Computed values

DFT (PBEsol) predicts that the (110) surface of WCu (P4/mmm) (11.2 Å film) (remark: doubtful: it includes the strain energy of another functional's geometry) has a surface energy per unit area of 2.86 J m-2.

DFT (PBEsol) predicts that the (1 0 0) surface plane of δ-NbNi$_3$ (film thickness 6.3 Å) has a workfunction of 4.80 eV.

r2SCAN meta-GGA predicts that the (11$\bar{2}$0) surface plane of trigonal InAlP$_2$ (P3m1, No. 156) (film thickness 14.0 Å) has a surface energy per unit area of 0.72 J m-2.

PBE+D3(BJ) gives the neutral S self-interstitial in trigonal ZrTiS$_4$ (P$\bar{3}$m1, No. 164) (24 atoms per supercell) a maximum host-atom displacement Δr$_{max}$ of 0.388 Å.

PBE+D3(BJ) gives a sheet of monoclinic ScSb$_3$Se$_2$Te$_4$ (Pm, No. 6) (thickness of 2 layers) a hole effective mass (harmonic mean over directions) of 0.508 m0.

PET-OMat-S (machine-learned potential) gives trigonal W$_2$Cr$_2$PN$_3$ (P3m1, No. 156) a bulk modulus K of 237 GPa.

MACE-MPA-0 (machine-learned potential) gives orthorhombic Al$_2$SiO$_5$ (Cmcm, No. 63) a ΔE$_f$ of -3.00 eV atom⁻¹. In experiments on Al2SiO5 (sillimanite, Pnma), the formation enthalpy is -2587.8 kJ/mol (298 K).

SevenNet-0 (machine-learned potential) predicts that O substituting for N (next to 6 Sc) in Sc5AlN6 (C2/m) (1 in 12) has a ΔE$_{sub}$ of -3.11 eV.

DFT (PBEsol) predicts that the (0 0 1) surface plane of FeB-type TiSi (Pnma, No. 62) (film thickness 7.4 Å) has an average nearest-neighbour interatomic distance of 2.442 Å, a z$_{max}$ − z$_{min}$ of the slab's atomic positions of 6.568 Å and a shortest interatomic distance of 2.355 Å.

BLYP gives the (001) surface of alpha-ZrSi (Pnma) (7.9 Å film) a calculated E$_g$ of 0.00 eV. When bulk ZrSi (B27, Pnma) is measured, the band gap is 0 eV (metallic, no gap).

BLYP predicts that the (1 0 0) surface plane of orthorhombic TiSiO$_4$ (Cmmm, No. 65) (film thickness 15.7 Å) has an EA of 6.33 eV.

DFT (PBEsol) predicts that monoclinic AgCuIn$_6$ (C2/m, No. 12) has a ΔE$_f$ of 0.05 eV atom⁻¹.

MACE-MPA-0 (machine-learned potential) predicts that hexagonal Pd$_6$SiGe$_2$ (P$\bar{6}$, No. 174) has a bulk modulus K of 147 GPa.

DFT (PBEsol) predicts that tetragonal NbSiC$_2$ (P$\bar{4}$m2, No. 115) (remark: doubtful) has a density of states N(E) averaged over approximately E$_F$ ± 0.4 eV of 0.570 states/eV per atom.

DFT (PBEsol) gives Al at the Sn position in cubic Ba$_2$ZrSnO$_6$ (Fm$\bar{3}$m, No. 225) (substitution level 1/4) (remark: doubtful) a total spin magnetic moment of the cell of 0.310 μB and a maximum local spin moment of 0.021 μB.

vdW-DF2 predicts that a (100) film of MnAlGe (~10 Å thick) has a net spin moment of 0.77 μB per atom.

vdW-DF2 predicts that Ti at the Zr position in trigonal Hf$_2$ZrBC$_2$ (P3m1, No. 156) (substitution level 1/4) has a density of states N(E) averaged over approximately E$_F$ ± 0.4 eV of 0.259 states/eV per atom.

DFT (PBE) predicts that the (1 0 0) surface plane of tetragonal SnSiO$_4$ (P$\bar{4}$2$_1$m, No. 113) (film thickness 9.1 Å) has a calculated E$_g$ of 1.91 eV.

r²SCAN+SOC gives a neutral Si-on-Ge antisite in Hf2V2GeSi (P4mm) (24-atom cell) a density of states N(E) averaged over approximately E$_F$ ± 0.4 eV of 0.426 states/eV per atom.

PBEsol+D3(BJ) predicts that the (0 1 0) surface plane of orthorhombic SnSi$_2$CGe$_2$ (Imm2, No. 44) (film thickness 5.8 Å) (remark: doubtful: the k-mesh, or the interpolation on it, may be too coarse) has a density of states N(E) averaged over approximately E$_F$ ± 0.2 eV of 0.364 states/eV per atom.

SevenNet-0 (machine-learned potential) predicts that orthorhombic TaNbP$_2$ (Pmm2, No. 25) has a ΔE$_f$ of -0.92 eV atom⁻¹.

HSE06 hybrid DFT predicts that a neutral Hf-on-Ti antisite in Hf2ZrTiO8 (I-4) (48-atom cell) has a calculated max. energy gap near E$_F$ of 5.146 eV and a calculated occupied-unoccupied gap of 5.146 eV.

PET-OMat-S (machine-learned potential) predicts that a (11-20) slab of SSeTeZn<sub>3</sub> (P3m1, trigonal) (film thickness 8.2 Å) has a surface energy per unit area of 0.21 J m-2.

SCAN gives the (0 1 0) surface plane of monoclinic HfZrO$_4$ (Pc, No. 7) (film thickness 15.1 Å) an E$_{vac}$ − E$_{VBM}$ of 7.40 eV.